| Compound | Space group | Case | experiment | Method | Remark | Result |
|---|---|---|---|---|---|---|
| Mg6Se5O | P31m | - | - | PET-OMAD-S+D3(BJ) (machine-learned potential) | - | bulk modulus 58 GPa |
| BaFeRhP2 | I-4m2 | ε_[001] = +0.5%, uniaxial | - | hybrid DFT (HSE06) | - | lowest optical phonon at the zone centre (negative if imaginary) 85.77 cm⁻¹ |
| TaWNi | Ima2 | - | - | MACE-MPA-0 (machine-learned potential) | - | transverse speed of sound in a polycrystal 2.177 km/s; elastic Debye temperature 297.2 K |
| Mg2AlNbO6 | Fm-3m | - | - | hybrid DFT (HSE06) | - | calculated smallest direct gap 3.157 eV |
| HfMoB4 | P6/mmm | - | - | DFT (r2SCAN) | - | density of states within about 0.2 eV of the Fermi level 0.356 states/eV per atom; shear modulus (Hill average) 212.0 GPa; Young's modulus (Hill average) 510.4 GPa; elastic constant C11 600.6 GPa; elastic constant C12 133.2 GPa; elastic constant C13 162.7 GPa |
| Rb2GeF2Cl4 | I4/mmm | lattice fixed to that of Cs2GeF2Cl4 | - | DFT (PBEsol) | without LO-TO splitting | highest zone-center phonon frequency 573 cm⁻¹ |
| C15 NaPt2 | Fd-3m | - | - | DFT (PBEsol) | - | Drude plasma energy (mean over directions) 5.390 eV; resistivity times mean free path, ρλ (mean over directions) 13.02 10⁻¹⁶ Ω m² |
| Hf2ZrTiN4 | Cmmm | - | - | hybrid DFT (HSE06) | - | calculated band gap 0.00 eV |
| ordered Ga0.25Al0.75Sb0.25As0.75 | R3m | - | - | DFT (PBEsol) | - | calculated band gap 0.47 eV |
| KPS3 | Immm | - | - | vdW-DF3-opt1 | - | formation energy -0.79 eV per atom |
| Ti4GeC2S | P-6m2 | - | - | PET-OMat-S (machine-learned potential) | without LO-TO splitting | highest zone-center phonon frequency 611 cm⁻¹ |
| TiPtCu | P-6m2 | - | - | BLYP | - | volume 15.4 Å³ per atom |
| MoNi | P21/m | - | - | DFT (r2SCAN) | - | elastic Debye temperature 431.6 K |
| V5MoSi2 | P-4m2 | - | - | DFT (r2SCAN) | doubtful | resistivity from phonons at 300 K (in the basal plane) 169.4 μΩ cm; resistivity from phonons at 300 K (along c) 229.8 μΩ cm; electron-phonon coupling constant λ 1.404; electrons' mean free path at 300 K 0.866 nm |
| Ti3VNiZn | Imm2 | - | - | HSEsol | doubtful: it relaxed to a cell whose proportions differ from the given one's by over 8% | density of states within about 0.4 eV of the Fermi level 0.584 states/eV per atom; energy of mixing from Ti4NiZn and V4NiZn in the P4/mmm structure 63.04 meV/atom |
| Ag8SF6 | R-3 | - | - | hybrid DFT (HSE06) | - | mean electron effective mass 0.39 electron masses |
| BeCd3TeS3 | R3m | - | - | DFT (r2SCAN) | without LO-TO splitting | highest zone-center phonon frequency 444 cm⁻¹ |
| fluorite-type BaBr2 | Fm-3m | - | BaBr2 (Pnma): formation enthalpy -755 kJ/mol, or -2.61 eV/atom (298 K) | PET-MAD-S 1.6+D3(BJ) (machine-learned potential) | - | formation energy -2.77 eV per atom |
| Cs4Rb2PAs | P-6m2 | - | - | DFT (r2SCAN) | - | volume 45.2 Å³ per atom |
| Y2Sc2AlN5 | R3m | - | - | GW (G0W0 from r2SCAN) | - | calculated smallest direct gap 1.802 eV |
| Ag2CoAl3 | P4/mmm | lattice fixed to that of Ir2CoAl3 | - | DFT (PBEsol) | without LO-TO splitting | highest zone-center phonon frequency 464 cm⁻¹ |
| CaFeOSe | P21 | - | - | DFT (PBEsol) | - | bulk modulus 66 GPa |
| CdHgZn2Te4 | R3m | - | - | DFT (PBEsol) | - | volume 31.1 Å³ per atom |
| Ba2AuP | Fm-3m | +1.5% biaxial strain parallel to (111) | - | DFT (r2SCAN) | - | lattice constant a 7.930 Å; density 6.698 g/cm³; mean distance to the nearest neighbour 3.370 Å; shortest distance from Ba to its first shell of neighbours 3.367 Å; longest distance from Ba to its first shell of neighbours 3.456 Å; strain normal to the (111) plane -1.187 % |